Simulation summary

Hf10In3Sb3 (P-62m), neutral C interstitial, 32-atom cell by r2SCAN+rVV10 → near-Fermi-level density of states (DOS, window half-width ≈ 0.4 eV) 0.542 states/eV per atom